First-principles data

crystal  case  functional  remark  thermochemical threshold at 0 K [eV]
the gas-phase dissociative ionization e⁻ + Si(NH2) → Si⁺ + NH2 + 2 e⁻  -  CCSD(T)//ωB97X-D3(BJ)  not checked against measurements  12.45
the gas-phase ion-pair formation e⁻ + Si(NH2)(NMe2)2 → Si(NH2)(NMe2)⁺ + NMe2⁻ + e⁻  -  B2GP-PLYP-D3(BJ)//ωB97X-D3(BJ)  not checked against measurements  9.21
the gas-phase dissociative electron attachment e⁻ + Fe(OAc)2 → Fe(OAc) + OAc⁻  -  r2SCAN-D4//ωB97X-D3(BJ)  not checked against measurements; a ground state's spin is unsure  1.64
gas-phase dissociative electron attachment e⁻ + InMe3(CO) → InMe3⁻ + CO  -  CCSD(T)//ωB97X-D3(BJ)  not checked against measurements  -0.10
the gas-phase ion-pair formation e⁻ + HfF2(NH2) → HfF2⁺ + NH2⁻ + e⁻  -  PBE0-D3(BJ)//ωB97X-D3(BJ)  not checked against measurements  11.51
gas-phase dissociative ionization e⁻ + Sn(allyl)2 → Sn(allyl)⁺ + allyl + 2 e⁻  -  PBE0-D3(BJ)//ωB97X-D3(BJ)  not checked against measurements  8.11
gas-phase ion-pair formation e⁻ + Mo(NMe2)4 → Mo(NMe2)3⁺ + NMe2⁻ + e⁻  -  PBE0-D3(BJ)//ωB97X-D3(BJ)  not checked against measurements; a ground state's spin is unsure  8.03
the gas-phase dissociative electron attachment e⁻ + MoO2(OH)2 → MoO(OH)2 + O⁻  -  CCSD(T)//ωB97X-D3(BJ)  not checked against measurements; some of this molecule's thresholds have a large triples correction; a ground state's spin is unsure  5.24
the gas-phase ion-pair formation e⁻ + MgCl(OH) → Mg(OH)⁺ + Cl⁻ + e⁻  -  PBE0-D3(BJ)//ωB97X-D3(BJ)  not checked against measurements  8.69
the gas-phase dissociative electron attachment e⁻ + TaOCl2 → TaOCl⁻ + Cl  -  r2SCAN-D4//ωB97X-D3(BJ)  not checked against measurements  3.58
gas-phase dissociative ionization e⁻ + AlF3(NCMe) → AlF3⁺ + MeCN + 2 e⁻  NCMe: acetonitrile  PBE0-D3(BJ)//ωB97X-D3(BJ)  not checked against measurements  15.34
the gas-phase dissociative electron attachment e⁻ + AsHF → AsF⁻ + H  -  CCSD(T)//ωB97X-D3(BJ)  not checked against measurements  1.78
dissociative electron attachment to gas-phase Si(NCO)3 producing Si(NCO)2⁻ and NCO  -  B2GP-PLYP-D3(BJ)//ωB97X-D3(BJ)  not checked against measurements  2.18
the gas-phase dissociative electron attachment e⁻ + IrBr4 → IrBr3 + Br⁻  -  B2GP-PLYP-D3(BJ)//ωB97X-D3(BJ)  not checked against measurements; a ground state's spin is unsure  -1.20
dissociative electron ionization of gaseous Mg(allyl) to Mg⁺, an allyl radical and 2 electrons  -  r2SCAN-D4//ωB97X-D3(BJ)  not checked against measurements  8.15
the gas-phase ion-pair formation e⁻ + AlMe3(PH3) → AlMe2(PH3)⁺ + CH3⁻ + e⁻  -  ωB97M-V//ωB97X-D3(BJ)  not checked against measurements  8.71
the gas-phase dissociative ionization e⁻ + Ru(cod)(CO)3 → Ru(CO)3 + cod⁺ + 2 e⁻  cod: 1,5-cyclooctadiene  ωB97M-V//ωB97X-D3(BJ)  not checked against measurements  11.04
gas-phase dissociative electron attachment e⁻ + SiH2(OSiMe3) → SiH(OSiMe3)⁻ + H  -  ωB97M-V//ωB97X-D3(BJ)  not checked against measurements  1.85
the gas-phase dissociative ionization e⁻ + acnac → CH3C(O)CHC(CH3)NCH2 + H⁺ + 2 e⁻  parent molecule: the neutral radical of the 4-methylamino-3-penten-2-onato ligand  CCSD(T)//ωB97X-D3(BJ)  not checked against measurements  15.48
gas-phase ion-pair formation e⁻ + InMe3(C2H4) → InMe2(C2H4)⁺ + CH3⁻ + e⁻  -  r2SCAN-D4//ωB97X-D3(BJ)  not checked against measurements  8.06
electron-induced dipolar dissociation of gaseous SeO2Br into O⁻ and SeOBr⁺  -  PBE0-D3(BJ)//ωB97X-D3(BJ)  not checked against measurements  10.51
dissociation of an isolated GaHCl2 molecule into GaHCl and Cl⁻ upon capture of a free electron  -  B2GP-PLYP-D3(BJ)//ωB97X-D3(BJ)  not checked against measurements  0.80
gas-phase dissociative ionization e⁻ + P(OMe)3 → P(OMe)2 + OCH3⁺ (rearranged) + 2 e⁻  -  r2SCAN-D4//ωB97X-D3(BJ)  not checked against measurements  11.10
gas-phase EI fragmentation POBr3 + e⁻ → [POBr2]⁺ + Br + 2e⁻  -  CCSD(T)//ωB97X-D3(BJ)  not checked against measurements  11.37
gas-phase ion-pair formation e⁻ + GeN → Ge⁻ + N⁺ + e⁻  parent molecule: germanium mononitride  r2SCAN-D4//ωB97X-D3(BJ)  not checked against measurements  16.86
gas-phase ion-pair formation e⁻ + SiMe3(NHtBu) → SiMe2(NHtBu)⁺ + CH3⁻ + e⁻  -  ωB97M-V//ωB97X-D3(BJ)  not checked against measurements  9.20
gas-phase dissociative ionization e⁻ + GeMe2(OH)2 → GeMe(OH)2⁺ + CH3 + 2 e⁻  -  B2GP-PLYP-D3(BJ)//ωB97X-D3(BJ)  not checked against measurements  10.28
gas-phase dissociative ionization e⁻ + Ti(NMe2)(OH)2 → Ti(NMe2)(OH)⁺ + OH + 2 e⁻  -  ωB97M-V//ωB97X-D3(BJ)  not checked against measurements  11.39
gas-phase dissociative ionization e⁻ + PhNHMe → C6H6N⁺ (SMILES [NH]c1ccccc1) + CH3 + 2 e⁻  parent molecule: N-methylaniline  CCSD(T)//ωB97X-D3(BJ)  -  11.03
gas-phase dissociative electron attachment e⁻ + GaH2(OtBu) → GaH2 + OtBu⁻  -  PBE0-D3(BJ)//ωB97X-D3(BJ)  not checked against measurements  2.22
SnH2⁻ + I dissociation channel of electron attachment to an isolated SnH2I molecule  -  PBE0-D3(BJ)//ωB97X-D3(BJ)  not checked against measurements  0.62
gas-phase dissociative electron attachment e⁻ + GaMe(SiMe3) → GaMe + SiMe3⁻  -  ωB97M-V//ωB97X-D3(BJ)  not checked against measurements  0.30